BiTi8O7 (010) (Cmmm) on a BeO (10-10) (P6_3mc) substrate / r2SCAN+rVV10 with HSE06 band edges (remark: this method failed a lab check: a barrier's change between two metals on one substrate) / barrier height Φ_Bn: 4.14 eV / barrier height Φ_Bp: 5.45 eV